Calculated properties

Within PBE0-D3(BJ)/SMD//B3LYP-D4, the conversion of [Al(OH)₃(NH₂)]⁻ and H₂O₂ to [Al(OH)₃(OOH)]⁻ and NH₃ in water (solutes in molecular (undissociated) form, 1 M in pure water, implicit solvation only) (remark: checked against only a few measurements) is found to have a reaction Gibbs energy ΔrG at 25 °C of -66.9 kJ mol⁻¹.
Ru(EtCp)2 adsorbed on bare Mo(110) (associative (non-dissociative) adsorption at 0.89 nm⁻²) was studied in r²SCAN+rVV10 (remark: this method missed its lab check; partly dissociated, with a bond stretched by over 18%), where its E_ads (negative for stable adsorption) equals -3.07 eV.
A nitrogen self-interstitial in beta-silicon nitride (charge +2, spin 1/2, about Cs symmetry, nucleus: N with 1 N at 1.17 Å and 2 Si at 1.94 Å, part of the defect, 1.17 Å from the atom with the most spin) was studied in r²SCAN on HSE06 geometries, where its CQ(¹⁴N) equals 2.93 MHz and its atomic spin population (Voronoi partitioning) equals 0.122 electrons.
the reactant complex (RC) for the abstraction WF₆(g) + SiCl₃(g) → WF₅(g) + SiCl₃F(g) (spin multiplicity 2) was studied in PW6B95-D3(BJ)//ωB97X-D3(BJ) (remark: not checked against measurements; strong spin-orbit coupling is left out), where its enthalpy minus the summed enthalpies of the isolated reactants, all at 298 K equals -8.5 kJ mol⁻¹.
TaF₅/Ru(0001), clean surface (associative (non-dissociative) adsorption at 0.99 nm⁻²) was studied in rev-vdW-DF2, where its shortest interfacial Ta-Ru bond, adsorbate Ta to substrate Ru equals 2.81 Å.
Within RPBE, an N dangling bond (backed by three Al) near the interface of Al2O3 on Al0.25Ga0.75N(0001) (1.1 Å into the Al0.25Ga0.75N from interface 2, the N face, (000-1), of Al0.25Ga0.75N against Al2O3, total charge 0, reaction: N• + H2 → N-H + H) (remark: one path at one site in one model; the H2 is bound to the site; the released atom ends up bonded, not free; a doubtful saddle; no saddle lies above both ends; not checked against measurements) is found to have an energy of the transition state relative to the final state of 0.60 eV.
gaseous MoCp2(OMe)2⁻ (quartet, rearranged, anion of: bis(cyclopentadienyl)dimethoxomolybdenum) was studied in ωB97M-V//ωB97X-D3(BJ) (remark: a ground state's spin is unsure), where its electronic energy of the S = 1/2 state relative to the S = 3/2 state equals 0.11 eV.
Ta-substituted SnO₂ (P42/mnm, 3.12% of the Sn sublattice, dopant concentration 8.6×10²⁰ cm⁻³) (periodically doped with neutral impurities, r2SCAN cell parameters from before doping, excluding SOC) was studied in HSE06 on r²SCAN geometries (remark: not checked against measurements), where its change in VBM energy due to doping, with the host atom cores as reference equals -0.031 eV, its band-unfolding weight of the VBM state equals 99 %, its VBM weight on Ta equals 0.0 %, its doping-induced conduction band edge shift (aligned at the host cores) equals -0.028 eV, its unfolded weight at the conduction band edge Ec equals 98 % and its CBM weight on Ta equals 0.7 %.
The reaction O-SiMe2(NMe2)* + O → O-SiMe(NMe2)(CH2)* + OH (hydrogen abstraction by a radical; following O-H* + SiMe2(NMe2)2 → O-SiMe2(NMe2)* + HNMe2; the grafted Si is bonded to one O of the surface) on α-cristobalite SiO2(101) with 4.9 single silanols per nm² (1.63 nm² cell) was studied in HSE06-D3(BJ)//r²SCAN+rVV10 (remark: not checked against measurements), where its energy of the separated products relative to the separated reactants equals 0.26 eV and its reaction energy from separated reactants to separated products, best site found equals -0.01 eV.
Within PBE0-D3(BJ)/SMD//B3LYP-D4, the aqueous cleavage of the Si-N bond of Si(NHSiH3)2F-NHSiH3 (a cluster model of silicon nitride) by HF (3 further explicit waters, etchant at 1 mol/L, associative path) (remark: this method missed its lab check; the change with temperature is unreliable; ωB97M-V's Si-N barriers are far below those from measured etch rates) is found to have a common logarithm of the transition-state theory (TST) rate per bond per second in 1 molar etchant at 80 °C of 3.7.
a rearranged form of amorphous InGaZnO4 with OH, after adsorbing 3.4 HCl per nm² (1.16 nm² cell) was studied in r²SCAN+rVV10 (remark: a rebuilt layer, which a real surface needn't reach; from a provisional projection; one patch of a glass that a learned potential made), where its mean ICOHP of the intact Zn–O back bonds before modification, for surface Zn bonded to 1 Cl of the added atoms equals -2.01 eV and its final-state average ICOHP of the unbroken back bonds to O of surface Zn atoms having 1 added Cl neighbours equals -1.79 eV.
Within r²SCAN ΔSCF on r²SCAN+rVV10 geometries, a surface Si atom (bonded to 3 Si, and to B of the adsorbate; level with the adsorbate-free surface's top heavy atom) beside the adsorbed product of the step Si-H* + BCl3 → Si-BCl2* + HCl on H–Si(100)(2×1) with one Si–H bond per dimer atom (at a coverage of 0.85/nm²) (remark: its lab check passed, but had no case like this; the product may have lower forms) is found to have a Si 2p3/2 binding energy (referenced to the vacuum level of the adsorbate-free surface, calibrated to one measured line) of 103.91 eV, a silicon 2p3/2 core-electron binding energy shift (ΔCEBE) from the same level in the substrate of 0.06 eV, a ΔBE_initial(Si 2p3/2) vs. substrate peak of -0.13 eV and a Si 2p3/2 final-state shift vs. the substrate line of 0.19 eV.
Within LC-ωPBE-D3(BJ)/SMD//B3LYP-D4 with no outer waters, the aqueous complexation reaction [ScF₂(H₂O)₄]⁺ + F⁻ = [ScF₃(H₂O)₃]⁰ + H₂O (remark: the same calculation in ωB97M-V/SMD missed its lab check; the method's mean absolute error on like measurements is 8.8 log units) is found to have a log10 of the complex formation constant at 25 °C of 18.2.
oxygen vacancy point defect in non-crystalline Ga₂O₃ (EF at the CBM, referenced to ½O₂) was studied in HISS (remark: a learned potential made the glass; not checked against measurements), where its spread (σ) between samples of the formation energy at the lowest-energy site, charge state +2 equals 0.44 eV and its spread (σ) between samples of the formation energy at the lowest-energy site, charge state 0 equals 0.22 eV.
A nitrogen-for-arsenic substitution in aluminum arsenide (defect charge q = 0, n_def = 1 × 10^20 cm^-3, T = 300 K, RTA solution) was studied in r²SCAN + T-matrix and Boltzmann transport (remark: this method missed its lab check), where its frequency below which phonons contribute 50% of κL equals 1.8 THz and its phonon mean free path ℓ at which the normalised accumulated κ is 50% equals 410 nm.
Within ωB97M-V/SMD//B3LYP-D4 with no outer waters, H₃PO₄(aq) (singlet, protonated at phosphoryl O ×3; ligand, in any protonation state: phosphate) is found to have an IAO partial charge of the most negatively charged donor atom of -1.07 e and a net atomic charge of the most positive H from IAO population analysis of 0.447 e.
V_O near the a-SiO₂/a-InGaZnO₄ interface, model 2 (2.9 Å from interface 1 in a-SiO₂, coordinated by 2 Si, EF at the a-InGaZnO₄ VBM, chemical potential referenced to O₂ molecules) was studied in HISS (remark: one site in one model; includes a wider rearrangement of the stack; the carrier is trapped on other atoms nearby; not checked against measurements), where its E^f (q = 0) equals 3.44 eV.
B on C's site at the single Shockley stacking fault (3,1) on (0001) in silicon carbide [P6₃mc, No. 186] (4H polytype, Zhdanov notation read towards the Si face, charge state -1) was studied in r²SCAN (VASP), where its Bader charge of B at the site nearest the fault plane equals -2.6 e, its minimum B–Si separation for the site nearest the fault plane equals 1.905 Å, its distance of the B atom from its nominal position when occupying the site nearest the fault plane equals 0.00 Å, its boron Bader net charge away from the fault (bulk-like site) equals -2.6 e, its shortest B–Si bond length far from the fault equals 1.906 Å and its distance of the B atom from its ideal site in the bulk-like region far from the fault equals 0.01 Å.
An In atom (bonded to 4 O; to 5 O without the defect; 2.16 Å from the defect) at an O vacancy (charge +2; the missing O was bonded to 4 In; nearest metals In at 2.2 Å, In at 2.2 Å, In at 2.7 Å, In at 3.4 Å and In at 3.7 Å) in amorphous InGaZnO_x (In/Ga/Zn molar ratio 4/1/1) was studied in r²SCAN (remark: such values missed their lab check, which had only other elements; a learned potential made the glass; includes a lasting rearrangement of the glass), where its ¹¹⁵In NMR quadrupolar coupling parameter C_Q equals 189 MHz and its electric field gradient asymmetry parameter equals 0.79.
Within r²SCAN-D4//ωB97X-D3(BJ), the gas-phase dissociation CoCl2(NMe3) → CoCl2 + NMe3 (remark: not checked against measurements) is found to have a BDE at 0 K of 1.32 eV.
Within r²SCAN, calcium and zirconium co-doped AlN, hexagonal BN-like polymorph with planarity enforced, 16.7% and 16.7% of cation sites respectively (zero pressure, one Al₃₂Ca₈Zr₈N₄₈ SQS) (remark: not checked against measurements) is found to have an energy relative to the wurtzite phase of 173.3 meV per formula unit.
an isolated neutral As–As atom pair (energetically lowest electronic state obtained) was studied in scalar-relativistic r²SCAN, where its highest occupied orbital eigenvalue εH at 1.2 Å equals -4.81 eV, its highest occupied orbital eigenvalue εH at 1.3 Å equals -5.31 eV, its highest occupied orbital eigenvalue εH at 1.4 Å equals -5.75 eV, its highest occupied orbital eigenvalue εH at 1.5 Å equals -6.11 eV, its highest occupied orbital eigenvalue εH at 1.6 Å equals -6.41 eV and its highest occupied orbital eigenvalue εH at 1.8 Å equals -6.81 eV.
Within r²SCAN-D4/SMD//B3LYP-D4 with 12 explicit outer waters, the aqueous ligand substitution [MoO(O₂)₂(OH)(H₂O)]⁻ + H₂O₂ → [MoO(HO₂)(O₂)₂(H₂O)]⁻ + H₂O (ligand, in any protonation state: peroxide) (remark: not checked against measurements, and ωB97M-V/SMD's mean absolute error on binding constants is 1.8 log units) is found to have a log Keq at 25 °C of 2.7.
Within rev-vdW-DF2, an ordered monolayer of the thiol C11H24S (R-SH → RS* + ½ H2, R = undecyl) on bare Ag(111) (3.97 molecules per nm², 2 per cell) (remark: not checked against measurements; without the metal adatoms that real thiolates bind) is found to have a grafting energy per molecule from the vapour onto the ungrafted surface (favourable when negative) of -1.55 eV and a ΔE_rxn per unit area (vs uncoated surface + gas, negative if exothermic) of -6.1 eV/nm².